Crystal & Space group & Case & Theory & Result \\
\hline
BiSiBO$_5$ & P3$_1$ & - & HSE06 & calculated lowest direct bandgap 5.43 eV; calculated energy gap including spin-orbit interaction 4.34 eV \\
Tc$_3$Ge$_2$As(103) & Pnma & - & RPBE & adsorption energy of atomic hydrogen at the GGA-RPBE level -0.64 eV; energy of adsorption of OH (GGA-RPBE) -0.44 eV; E$_{ads}$(H) − E$_{ads}$(OH) (RPBE) -0.20 eV \\
Cr$_2$Si(112) & I4/mcm & - & r2SCAN & work function 4.23 eV \\
Ag$_2$NiFeSe$_4$(001) & I-4 & slab: large & RPBE & adsorption energy of atomic hydrogen at the GGA-RPBE level -0.04 eV \\